Computed values

transition-state theory on r²SCAN+rVV10 gives the reaction Ru(tmm)(CO)3 → Ru(tmm)(CO)2* + CO* (Ru(tmm)(CO)3 = tricarbonyl(trimethylenemethane)ruthenium) at a full inhibitor layer of pentanenitrile (bound by BuCN → C5H8N* + ½ H2; 2.8 per nm²) on bare TiN(100) (1.78 nm² cell, gas at 10 Pa) (remark: not checked against measurements; from a constrained structure, not a true saddle; with estimated vibrations) a log10 of the reverse rate constant in s⁻¹ (250 °C) of 3.9.
transition-state theory on r²SCAN+rVV10 predicts that the reaction C3H7Si* → C3H7* + Si* at a full inhibitor layer of trichloro(propyl)silane (bound by Si(nPr)Cl3 → SiC3H7* + 3 Cl*; 1.3 per nm²) on bare W(110) (1.48 nm² cell) (remark: this method missed its lab check on layers' densities and losses; the products may lie far above their lowest places; with estimated vibrations) has a log10 of the reverse rate constant in s⁻¹ (250 °C) of 10.4.